YPtIn$_6$ (P4/mmm) by r2SCAN meta-GGA (remark: metallic, and in good metals electrons carry most of the heat) => bulk over shear modulus 3.47, longitudinal sound speed 3.41 km/s, transverse sound speed 1.55 km/s, mean sound speed 1.75 km/s, Debye temperature 179 K, minimum lattice thermal conductivity 0.43 W/(m K)
BaMnZnP (P4/nmm) by r2SCAN+rVV10 => states at the Fermi level 0.44 per eV per atom